Simulation summary

## tetragonal Li2BaSnS4 (I-42m)
G0W0 from r²SCAN results
calculated excess of the least direct gap over the band gap by G0W0, before the exciton: 0.00 eV

## Na3TaS4 (P-43m)
G0W0 from r²SCAN results
calculated excess of the least direct gap over the band gap by G0W0, before the exciton: 0.11 eV

## rhombohedral RbScO2 (R-3m)
G0W0 from r²SCAN results
calculated excess of the least direct gap over the band gap by G0W0, before the exciton: 0.42 eV

## antifluorite Na2Se (Fm-3m)
G0W0 from r²SCAN results
calculated excess of the least direct gap over the band gap by G0W0, before the exciton: 0.00 eV

## Cs2ScBr5 (Cmcm)
G0W0 from r²SCAN results
calculated excess of the least direct gap over the band gap by G0W0, before the exciton: 0.04 eV

## orthorhombic lead chloride
G0W0 from r²SCAN results
calculated excess of the least direct gap over the band gap by G0W0, before the exciton: 0.11 eV

## tetragonal Li2MgZrO4 (I-4m2)
G0W0 from r²SCAN results
calculated excess of the least direct gap over the band gap by G0W0, before the exciton: 0.25 eV

## TlCaZrF7 (Cmcm)
G0W0 from r²SCAN results
calculated excess of the least direct gap over the band gap by G0W0, before the exciton: 0.08 eV